Ta4Nb2MoW5 in I4mm, No. 107
functional: PET-OMat-S (machine-learned potential)
aggregate shear-wave velocity V_S: 1.990 km s⁻¹
Debye temperature (elastic): 259.8 K

CaIrCoSi2 in I-4m2, No. 119
functional: GGA-PBEsol
DOS near E_F (about ±0.2 eV): 0.342 states/eV per atom
G_VRH: 88.51 GPa
VRH-averaged elastic modulus E: 218.9 GPa
stiffness matrix element C11: 257.8 GPa
stiffness matrix element C12: 101.6 GPa
stiffness matrix element C13: 78.98 GPa

CuGa2S3Br in Cm, No. 8
functional: GGA-PBEsol
heat of formation: -0.68 eV atom⁻¹

MgLa3Y2 in P4/mmm, No. 123
functional: DFT-LDA
atomic volume: 31.5 Å3/atom

rhombohedral LaCuO3, +2.4% [11-20] uniaxial strain, lateral dimensions fixed
functional: PBEsol+DMFT
largest long-lived d-shell local moment in the paramagnetic state: 0.106 Bohr magnetons
largest instantaneous d-shell magnetic moment: 0.938 Bohr magnetons
mass enhancement factor: 1.326

Ba2HfZrP4 in P2/m, No. 10
functional: r2SCAN meta-GGA
atomic volume: 24.8 Å3/atom

indium sesquioxide in R-3, No. 148, applied [11-20]–[1-100] shear of +0.75%
functional: r2SCAN meta-GGA
calculated minimum direct band gap: 1.819 eV
expt.: unstrained In2O3 (cubic, Ia-3): band gap = 2.8 eV

Ta10CoIr in C2/m, No. 12
functional: GGA-PBEsol
remark: doubtful: it relaxed to a cell whose proportions differ from the given one's by over 8%
magnetic moment per atom: 0.05 μB per atom

Ti3NbMoAl in I4/mmm, No. 139
functional: PET-MAD-S 1.6 (machine-learned potential)
stiffness matrix element C44: 23.12 GPa
Poisson's ratio (Voigt–Reuss–Hill average): 0.427
speed of sound (longitudinal, polycrystalline): 5.051 km s⁻¹
aggregate shear-wave velocity V_S: 1.805 km s⁻¹
Debye temperature (elastic): 239.5 K

α-PbO2-type SnO2 in Pbcn
functional: BLYP
remark: doubtful
ε(0): 13.6
expt.: SnO2 (cassiterite, P42/mnm): static permittivity = 13 (natural mineral grains)

KAuO in I4/mmm, No. 139
functional: r2SCAN meta-GGA
heat of formation: -0.96 eV atom⁻¹

Sr2ZnNAs in P21/m
functional: GGA-PBEsol
heat of formation: -0.86 eV atom⁻¹

rock-salt GeSe in Fm-3m
functional: GGA-PBEsol
ρ: 5.845 g/cm^3
mean distance to the closest neighbouring atom: 2.782 Å
unit-cell edge length a: 5.564 Å
mean distance between the selenium site and the 3 closest atoms: 2.782 Å
expt.: a = 5.73 Å (high-temperature cubic B1); GeSe (orthorhombic, Pnma): density = 5.52 g/cm³

Mn2GeSe4 in Cmmm, No. 65
functional: AM05
remark: not the ground state
magnetic moment per atom: 0.00 μB per atom

BAl3P3Sb in Amm2, No. 38
functional: PET-OMat-S (machine-learned potential)
heat of formation: -0.32 eV atom⁻¹

KLi2Sb in R3m, No. 160
functional: r2SCAN meta-GGA
atomic volume: 30.4 Å3/atom